Task: estimate the ωB97M-V//ωB97X-D3(BJ) result for gaseous MoOCl2.
Answer: ground-state spin multiplicity 3

Q: What does r²SCAN+rVV10 give for the ligand transfer F* + AlCl(CH3)2 → CH3* + AlFCl(CH3), which hands CH3 to a top Ga atom (originally bonded to 3 F and 2 O; already with 1 CH3 in place of as many F) on fluorinated β-Ga2O3(010), θ(F) = 11.6 nm⁻² (A = 1.37 nm² per surface cell) (remark: not checked against measurements; the surface is metastable, as it has a lower form)?
A: The adsorption energy before reaction (negative if bound) is -2.20 eV and the reaction energy (from the separated reactants to the adsorbed products, before desorption) is -0.77 eV.

Q: What does ωB97M-V//ωB97X-D3(BJ) give for gaseous Hf(CF3)Cl3 (name: trichloro(trifluoromethyl)hafnium)?
A: The F 2p share of the orbital emptied by vertical ionization is 40 %, the C 2p share of the orbital emptied by vertical ionization is 22 %, the Hf 5d share of the orbital emptied by vertical ionization is 15 %, the C 2s share of the orbital emptied by vertical ionization is 10 %, the share of the orbital emptied by vertical ionization that lies outside the free atoms' occupied shells is 5 % and the root-mean-square radius of the orbital emptied by vertical ionization is 1.6 Å.

Task: estimate the r²SCAN ΔSCF on r²SCAN+rVV10 geometries result for a surface Co atom (bonded to H and 7 Si; 0.6 Å below the adsorbate-free surface's top heavy atom) beside reacted SiH2(NEt2)2 (split into C8H21N2Si (on Co and Si) and H (on Co)) on clean Si-Co-Si trilayer-terminated CoSi2(111) (surface coverage 0.91 nm⁻²) (remark: its lab check passed, but had no case like this; its calibration, in a metal, may not carry over; other products may be lower).
Answer: core-level Co 2p3/2 binding energy (from the Fermi level, calibrated to one measured line) 778.56 eV

Task: estimate the LDA result for vacancy-compensated Sc-doped HfO2 (monoclinic, P21/c) with 6.25% Sc on cation sites and 1.56% vacancies on O sites (in-plane cell vectors of the polar phase's (001) plane scaled by 0% biaxial strain, own orientation of lowest energy, one special quasi-random Hf30Sc2O63 cell) (remark: not checked against measurements).
Answer: mean static permittivity (at fixed strain) 17.2, static permittivity normal to the film (at fixed strain, with its long axis along the film's normal and its twofold axis in the film's plane) 14.6, mean optical permittivity 4.97, lowest principal static permittivity (at fixed strain) 14.3, middle principal static permittivity (at fixed strain) 18.3 and highest principal static permittivity (at fixed strain) 19.0

Q: What does LAK on r²SCAN geometries give for an O atom (neighbours Ga at 1.87 Å (which has 3 O), Ga at 1.93 Å (5 O), Zn at 2.10 Å (4 O), Zn at 2.21 Å (5 O); 2.3 Å from the defect) at an O vacancy (charge +1; the missing O was bonded to 1 Ga and 2 Zn; nearest metals Ga at 1.8 Å, Zn at 2.1 Å, Zn at 2.2 Å, Ga at 2.9 Å and Ga at 3.3 Å) in amorphous Ga-Zn oxide (Ga:Zn = 1:1) (remark: a learned potential made the glass; this form is never the stable one in HSE06)?
A: The net s spin on the atom (in its PAW sphere) is 0.009 electrons and the net p spin on the atom (in its PAW sphere) is 0.094 electrons.

Q: What does CCSD(T)//ωB97X-D3(BJ) give for neutral loss of NSi2H6 on electron ionization of gaseous BCl2(NSi2H6) (products: BCl2⁺ + NSi2H6 + 2 e⁻) (remark: not checked against measurements)?
A: The thermochemical threshold energy at 0 K is 13.22 eV.

Task: estimate the rev-vdW-DF2 result for the reaction SiHOC(CH3)(CHC(CH3)(O))* → SiOC(CH3)(CHC(CH3)(O))* + H* on Ir(111).
Answer: Si-H distance in the transition state (breaking bond) 1.60 Å, magnitude of the transition state's imaginary frequency (rigid slab) 487 cm-1, net Bader charge on the adsorbate in the transition state 0.69 e and zero-point correction to the forward barrier -0.08 eV

Task: estimate the r2SCAN result for a Zn atom (neighbours O at 1.90, 1.97 and 1.99 Å; nearest metal Ga at 2.68 Å; 1.96 Å from the defect) at an O vacancy (charge +1; the missing O was bonded to 1 In, 1 Ga and 2 Zn; nearest metals Ga at 1.9 Å, Zn at 2.0 Å, Zn at 2.4 Å, In at 2.6 Å and In at 3.4 Å) in amorphous In-Ga-Zn oxide (In:Ga:Zn = 3:1:2) (remark: a learned potential made the glass; this form is never the stable one in HSE06).
Answer: net s spin on the atom (in its PAW sphere) 0.039 electrons, net p spin on the atom (in its PAW sphere) 0.051 electrons and net d spin on the atom (in its PAW sphere) 0.014 electrons

Task: estimate the DD-r²SCAN result for a substitutional Cu atom (Cu_C) in carbon [Fd-3m] (total magnetization (μB): 2 for q = -1, 1 for q = -2) (remark: such values missed their lab check).
Answer: relaxation energy (charge -1, from the geometry of charge -2) 0.16 eV, Huang Rhys factor (charge -1, from the geometry of charge -2) 3.2, effective phonon energy (charge -1, along the -1/-2 configuration coordinate) 48 meV, relaxation energy (charge -2, from the geometry of charge -1) 0.16 eV, Huang Rhys factor (charge -2, from the geometry of charge -1) 3.2 and effective phonon energy (charge -2, along the -1/-2 configuration coordinate) 50 meV

Task: estimate the HISS result for interstitial hydrogen near the interface of SiO2 with Si0.5Ge0.5(001) pseudomorphically strained to Si (8.4 Å from interface 1 toward the Si0.5Ge0.5 bulk, bonded to 1 Ge and 1 Si when q = +1, to 1 Si when q = -1) (remark: one site in one model; the same calculation in HSE06 missed its lab check).
Answer: transition level above valence band of Si0.5Ge0.5 (+1/-1) 0.47 eV

Task: estimate the PBE0-D3(BJ)//ωB97X-D3(BJ) result for the gas-phase reaction e + MoO → O⁺ + Mo + 2e (remark: not checked against measurements).
Answer: thermochemical threshold energy at 0 K 18.87 eV

Q: What does HSE06 give for Sb replacing Hf (Sb_Hf) in HZO [Pc] (polar orthorhombic phase, Hf and Zr in alternate (001) planes, charge -2, spin 1/2, about C1 symmetry, nucleus: Hf with 7 O at 2.01 to 2.22 Å, 3.44 Å from the atom with the most spin) (remark: this charge is never the stable one; a lower, rearranged state exists)?
A: The net spin on the atom (in its Voronoi cell) is 0.013 electrons and the net d spin on the atom (in its PAW sphere) is 0.013 electrons.

Q: What does optB88-vdW//r²SCAN+rVV10 give for the reaction O-H* + Ru(PhEt)(Et-chd) → O-Ru(PhEt)(Et-chd·H)* (Ru(PhEt)(Et-chd) = (1-ethyl-1,4-cyclohexadiene)(ethylbenzene)ruthenium) at a full inhibitor layer of acetic acid (bound by AcOH + OH* → C2H3O2* + H2O; 0.7 per nm²) on SiOCH model surface of methylated a-SiO2 (2.8 Si-CH3/nm², 1.4 OH/nm²) (slab cell with a surface area of 1.45 nm²) (remark: not checked against measurements; one patch of a glass that a learned potential made; the slab may have a lower form)?
A: The transition-state energy (relative to the separated reactants) is 0.73 eV, the shift of the transition-state energy by the inhibitor (inhibited less uninhibited surface, each at its best site) is 0.56 eV and the reaction energy (from the separated reactants to the adsorbed products) is -0.21 eV.

Q: What does RPBE//r²SCAN+rVV10 give for the reaction BCl3(g) → BCl2* + Cl* (dissociative adsorption) at neighbouring atoms of two dimers in one row (bare Ge and bare Ge) on otherwise H-covered Si(001)-2×1 (2.36 nm² cell) (remark: not checked against measurements)?
A: The reaction energy (from the separated reactants to the product) is -1.08 eV.

Task: estimate the ωB97M-V//ωB97X-D3(BJ) result for gaseous GeF3Cl (name: chlorotrifluorogermane) (remark: not checked against measurements).
Answer: adiabatic ionization energy 12.66 eV, vertical electron affinity 0.22 eV, adiabatic electron affinity 1.73 eV and anion vertical detachment energy 3.74 eV